[DFT-r2SCAN] interstitial H at the Σ9 (221)[1-10] symmetric tilt grain boundary in fluorite CoSi2, lowest-energy site, one solute atom per 1.27 nm²: solute-to-nearest-Co distance for the H solute = 1.58 Å, solute-to-nearest-Si distance for the H solute = 2.16 Å, Bader charge of solute H = -0.21 e, Voronoi volume VV of solute H = 10.2 Å^3